According to r²SCAN molecular dynamics, the recoil ejection of WF from the surface of F/W(110) at a coverage of 3.5 atoms/nm² (WF incl. shared ligands, outward surface-normal recoil of 11.69 eV (one trajectory), 10 W-W and 1 F-W surface bonds, W 1.57 Å below the top atom, 0.85 nm² cell, 0 K) has an atomic-sphere magnetic moment of the WF group at t = 16.15 fs of 0.00 μ_B, an atomic-sphere magnetic moment of the WF group at t = 33.42 fs of 0.00 μ_B, an atomic-sphere magnetic moment of the WF group at t = 49.95 fs of 0.00 μ_B, an atomic-sphere magnetic moment of the WF group at t = 72.26 fs of 2.46 μ_B, an atomic-sphere magnetic moment of the WF group at t = 96.81 fs of 2.92 μ_B and an atomic-sphere magnetic moment of the WF group at t = 131.26 fs of 3.56 μ_B.